Simulation summary

- LaAlO3 (space group Cmcm), O vacancy, site 8f at 0 0.31 0.09: r²SCAN with HSE06 band edges trap level Et − Ev (-/2-) 6.03 eV, trap depth Ec − Et (-/2-) 0.05 eV